DFT results

r2SCAN run on titanium iron nitride TiFe₃N (P4/mmm, No. 123) finished: magnetic moment per atom = 1.53 μB/atom
r2SCAN run on lead zinc fluoride PbZnF₆ (R3̄, No. 148) finished: D_calc = 5.81 g/cm³, energy above the convex hull of competing phases = -32 meV atom⁻¹, atomization energy per atom = 3.49 eV/atom
r2SCAN+U run on hexagonal Cl₃MnRb finished: calculated Eg^dir = 4.70 eV
an independent-particle absorption spectrum (r2SCAN, shifted to HSE06's gap) run on AgN₂NaO₄ (Cm, No. 8), gap: HSE06, wavelength: 589, thickness: 500 finished: Abbe value = 18.5
r2SCAN run on FeCo3PtAl3 (R-3m) finished: maximum magnetic moment on an individual atom = 3.01 μ_B, Js = 0.71 T, abs((N_↑ − N_↓)/(N_↑ + N_↓)) at EF = 100 %, energy of the lowest non-ferromagnetic order relative to the ferromagnetic state = 93 meV per magnetic atom
r2SCAN run on potassium cobalt manganese oxide K₂CoMnO₄ (P4mm, No. 99) finished: ΔHf = -1.63 eV/atom
r2SCAN run on TlFeO2 (P1) finished: atomic volume = 17.3 Å^3/atom
r2SCAN+U run on VPO₄·H₂O (C2/c, No. 15) finished: atomic volume = 9.7 Å^3/atom
r2SCAN run on intermetallic CaAu₂Ga (Cmcm, No. 63) finished: incompressibility = 82 GPa
r2SCAN+U run on lanthanum zinc nickel oxide La₂ZnNiO₅ (Ima2, No. 46) finished: maximum magnetic moment on an individual atom = 1.62 μ_B, Js = 0.00 T, energy of the lowest non-ferromagnetic order relative to the ferromagnetic state = -7 meV per magnetic atom
the learned potential PET-MAD, at its own relaxed structure and not DFT's run on sodium calcium lanthanum antimonide NaCaLaSb₂ (P2/m, No. 10) finished: volume after relaxation with a machine learning potential = 33.75 Å^3/atom, E_f (MLIP energies, MLIP-relaxed geometries) = -1.117 eV/atom, ML-potential decomposition energy (negative if stable, all structures relaxed with the same potential) = 73 meV atom⁻¹
r2SCAN run on magnesium tungsten nitride Mg₃WN₄ (Cmcm, No. 63) finished: energy above the convex hull of competing phases = 35 meV atom⁻¹
r2SCAN+U run on lithium cobalt oxide Li₇Co₃O₁₀ (P1̄, No. 2) finished: calculated Eg^dir = 1.17 eV
HSE06 run on B₂Li₈O₇ (P1̄, No. 2) finished: calculated E_gap = 6.42 eV
r2SCAN+rVV10 run on SSe₂ (C2, No. 5) finished: D_calc = 4.04 g/cm³, energy above the convex hull of competing phases = 35 meV atom⁻¹, atomization energy per atom = 2.79 eV/atom
r2SCAN run on Mn₂NaSbTe (P4mm, No. 99) finished: D_calc = 4.33 g/cm³, energy above the convex hull of competing phases = 21 meV atom⁻¹, atomization energy per atom = 3.02 eV/atom
r2SCAN+rVV10 run on As₂K₂PtSe₆ (P3̄, No. 147) finished: D_calc = 5.08 g/cm³, energy above the convex hull of competing phases = 20 meV atom⁻¹, atomization energy per atom = 3.37 eV/atom
r2SCAN+U run on sodium vanadium oxide Na₃VO₄ (Pmn2₁, No. 31) finished: magnetic moment per atom = 0.00 μB/atom
a test of r2SCAN+U's magnetic order (no splitting calculated) run on MgMo2O4 (Fd-3m) finished: HSE06 mean altermagnetic band splitting = 0.000 eV
r2SCAN run on strontium iron scandium oxide Sr₄FeScO₈ (P4/mmm, No. 123) finished: atomic volume = 14.0 Å^3/atom
PBE0 run on B₂GeO₆Sr (R3̄, No. 148) finished: ΔHf = -2.48 eV/atom
r2SCAN run on intermetallic Fe₃Co₂Ga (P4/mmm, No. 123) finished: D_calc = 8.36 g/cm³, energy above the convex hull of competing phases = 18 meV atom⁻¹, atomization energy per atom = 4.57 eV/atom, DOS at EF = 0.31 per eV per atom
r2SCAN+U run on BrF₂Fe (C222₁, No. 20) finished: atomic volume = 16.0 Å^3/atom
PBE run on copper vanadium selenide Cu₃VSe₄ (I4̄2m, No. 121) finished: ΔHf = -0.33 eV/atom
r2SCAN run on Sr4Zn2Sn3N8 (P-3m1) finished: ΔHf = -0.41 eV/atom
r2SCAN run on HgIr2S4 (Fd-3m) finished: ΔHf = -0.47 eV/atom
r2SCAN run on sodium cobalt sulfide NaCo₈S₈ (Fm3̄m, No. 225) finished: calculated Eg^dir = 0.09 eV
HSE06 run on calcium bismuth fluoride CaBiF₇ (Imma, No. 74) finished: ΔHf = -2.60 eV/atom
r2SCAN+rVV10 run on CsLiZnS2 (P4222) finished: D_calc = 3.86 g/cm³, energy above the convex hull of competing phases = -50 meV atom⁻¹, atomization energy per atom = 3.41 eV/atom
HSE06 run on BaClO₄Re (I4̄, No. 82) finished: calculated Eg^dir = 5.06 eV, calculated Eg (with SOC) = 4.86 eV
PBE run on Na3CuF6 (P21/c) finished: magnetic moment per atom = 0.20 μB/atom
r2SCAN+U run on barium manganese oxide Ba₂Mn₂O₅ (Cmcm, No. 63) finished: magnetic moment per atom = 0.00 μB/atom